{"formula": "Al4Sb3As", "sg": "P-43m", "case": "Al-site Ag, an ordered alloy", "xc": "r2SCAN+rVV10", "minimum Ag–As interatomic distance in charge state -1 [Å]": 2.55, "off-center displacement of Ag (charge state -1) [Å]": 0.13, "minimum Ag–As interatomic distance in charge state -2 [Å]": 2.55, "off-center displacement of Ag (charge state -2) [Å]": 0.10}